Calculated properties

According to DFT (r2SCAN), HfZrNb4 in F-43m has a colour CIELAB (L*) of 83, a colour CIELAB (a*) of 0.00, a colour CIELAB (b*) of -3 and a colour CIELAB (C*) of 3.

According to DFT (r2SCAN), U₃Ta₂NbC₆ in C2/m, monoclinic has a states at Fermi level with spin-orbit coupling of 0.70 per eV per atom.

According to hybrid DFT (HSE06), CsPrSiO₄ in P2₁/m, monoclinic (remark: 4f levels left out) has a theoretical least direct gap of 6.25 eV.

At the hybrid DFT (HSE06) level, FeGaF₆ in R-3, rhombohedral shows a theoretical band gap of 5.24 eV.

According to DFT (r2SCAN), V4SiAs2 in I4/mcm has a largest spin moment within a sphere of 1.10 μB, a mean spin splitting in the top 1 eV of filled states of 0.017 eV, a mean spin splitting in the bottom 1 eV of empty states of 0.027 eV, a largest spin polarisation of a current of 0.0 % and a best other order less best altermagnet of 29 meV per magnetic atom.

According to DFT (r2SCAN), K2LiPaO4 in P2/m has a mean electron mass of 5.30 electron masses.

According to hybrid DFT (HSE06), Na₂MnGaF₈ in Cmmm, orthorhombic has a theoretical band gap of 4.11 eV.

According to r2SCAN+SOC, ordered Ba₀.₅Ca₀.₅Se in P4/nmm, tetragonal has a valence spin splitting of 0.00 meV, a valence spin splitting coefficient α of 0.00 eV Å, a conduction spin splitting of 0.00 meV and a conduction spin splitting coefficient α of 0.00 eV Å.

At the DFT (r2SCAN) level, Sc₃RhPt₂Ga₃ in P-62m, hexagonal shows a reflectance (450 nm) of 45 %, a reflectance (550 nm) of 50 %, a reflectance (633 nm) of 48 % and a reflectance (650 nm) of 48 %.

At the r2SCAN+rVV10 level, RbCaSb in P4/nmm shows a hydrostatic bulk modulus of 20.5 GPa.

According to r2SCAN+rVV10, YAgTe2 in P3m1 has a bulk modulus of 49 GPa.

At the DFT (r2SCAN) level, Sc₃Ni₄Ge₄ in Immm, orthorhombic shows a mean Bader basin volume (Sc) of 10.8 Å³, a mean Bader basin volume (Ni) of 13.8 Å³ and a mean Bader basin volume (Ge) of 19.1 Å³.

At the DFT (r2SCAN) level, Ni₅Pd₄Pt in P4/mmm, tetragonal shows a nearest neighbours (Ni–Pd) of 2.61 Å and a nearest neighbours (Ni–Pt) of 2.61 Å.

According to r2SCAN+rVV10, Y₆IrSb₂ in P-62m, hexagonal has a volume of 27.0 Å³ per atom.

At the r2SCAN+U+rVV10 level, Rb₂NiCl₅ in I4mm, tetragonal shows an energy above hull of 85 meV/atom and a density of 2.98 g/cm³.

At the DFT (r2SCAN) level, Y₆Ru₅Pd in Immm, orthorhombic shows a plasma frequency of 5.23 eV, a rms Fermi velocity of 6.30 ×10⁵ m/s, a resistivity times mean free path of 11.8 ×10⁻¹⁶ Ω m², a lowest plasma frequency of 4.81 eV, a highest plasma frequency of 5.71 eV and a resistivity times mean free path along best axis of 9.85 ×10⁻¹⁶ Ω m².

According to DFT (r2SCAN), SrCaPtGa in Amm2, orthorhombic has a states at Fermi level with spin-orbit coupling of 0.59 per eV per atom.

At the DFT (r2SCAN) level, Sc₂Ni₆Si in P-3m1, trigonal shows a width of hyperbolic range of 0.00 eV and a mean interband ε2 from 800 to 2500 nm of 45.

At the r2SCAN+U level, NiMnV2O7 in C2 shows an energy of formation of -2.13 eV per atom.

According to r2SCAN+U, Ti₅TaO₁₂ in C2/m, monoclinic has a mean Bader basin volume (Ti) of 7.0 Å³, a mean Bader basin volume (Ta) of 8.9 Å³ and a mean Bader basin volume (O) of 12.4 Å³.

At the DFT (r2SCAN) level, BaLa₈Ir₄ in C2/m, monoclinic shows a hydrostatic bulk modulus of 30.3 GPa.

According to DFT (r2SCAN), CoNi7Si8 in P-1 has an elastic constant (C44) of 138 GPa, an elastic constant (C55) of 134 GPa, an elastic constant (C66) of 97.1 GPa, an elastic constant (C14) of 0.1 GPa, an elastic constant (C15) of -0.3 GPa and an elastic constant (C16) of 16.8 GPa.

According to DFT (r2SCAN), Ca₂IrGa₆ in C2/m, monoclinic has a permittivity at 633 nm (ε1) of -2.9 and a permittivity at 633 nm (ε2) of 29.

At the DFT (r2SCAN) level, Mg17Al12 in I-43m shows an energy of formation of -0.02 eV per atom. When Mg17Al12 (I-43m) is measured, the formation enthalpy is -110 kJ/mol (α-Mn type).

At the r2SCAN+rVV10 shifted to the HSE06 gap level, BiSbO3 in R-3 shows a refractive index at long wavelengths of 2.43, an electronic permittivity of 5.89, a refractive index at 589 nm of 2.55, a birefringence at long wavelengths of 0.026, a birefringence at 589 nm of 0.045 and a Abbe number of 15.

At the r2SCAN+rVV10 level, BaPb₂Se₃ in Immm, orthorhombic shows a field gradient Vzz (Ba) of -5.53 ×10²¹ V/m², a field gradient's asymmetry (Ba) of 0.61, a quadrupole coupling size (Ba) of 31.5 MHz, a highest NQR line (Ba) of 16.7 MHz, a field gradient Vzz (Pb) of 5.03 ×10²¹ V/m² and a field gradient's asymmetry (Pb) of 0.10.

According to DFT (r2SCAN), UNi2Ge2 in I4/mmm has a mean Bader basin volume (U) of 20.7 Å³, a mean Bader basin volume (Ni) of 13.3 Å³ and a mean Bader basin volume (Ge) of 16.7 Å³.

At the r2SCAN+U level, MgThNpO6 in P-31c shows a mean Bader charge (Mg) of 1.76 e, a mean Bader charge (Th) of 2.86 e, a mean Bader charge (Np) of 2.82 e and a mean Bader charge (O) of -1.24 e.

According to r2SCAN shifted to the HSE06 gap, BiZnF5 in C2/c has a refractive index at long wavelengths of 1.61, an electronic permittivity of 2.60, a refractive index at 589 nm of 1.63, a birefringence at long wavelengths of 0.025, a birefringence at 589 nm of 0.024 and a Abbe number of 37.

According to DFT (r2SCAN), CuAsTe in Pnma has a states at Fermi level with spin-orbit coupling of 0.17 per eV per atom.

At the r2SCAN shifted to the HSE06 gap level, Li₄P₄O₈N₄H₄·4H₂O in P-1, triclinic shows a refractive index at long wavelengths of 1.55, an electronic permittivity of 2.40, a refractive index at 589 nm of 1.56, a birefringence at long wavelengths of 0.030, a birefringence at 589 nm of 0.030 and a Abbe number of 75.

At the DFT (r2SCAN) level, ordered Mg₁.₅Zn₀.₅Rh in Cmmm, orthorhombic shows a colour CIELAB (L*) of 81, a colour CIELAB (a*) of 2, a colour CIELAB (b*) of 8 and a colour CIELAB (C*) of 8.